Compound; System; Functional; Remark; Result
monoclinic ZrO2; F interstitial paired with a substitutional Nb impurity at the Zr site, charge 0, atom: Nb with 7 O at 1.92 to 2.30 Å, part of the defect; HSE06 ΔSCF on r2SCAN geometries; such values missed their lab check, which had only other elements; core-level Nb 3d binding-energy shift (relative to Nb on Zr's site at charge +1) -0.30 eV
splitting of chemisorbed MoO2Br2 into adsorbed MoOBr2 and an oxygen adatom on Si-terminated Mo5Si3(110); -; rev-vdW-DF2; it probably has a faster way to split; "Mo-O distance in the transition state (breaking bond) 2.38 Å; magnitude of the transition state's imaginary frequency (rigid slab) 217 cm-1; net Bader charge on the adsorbate in the transition state -2.70 e; zero-point correction to the forward barrier -0.03 eV"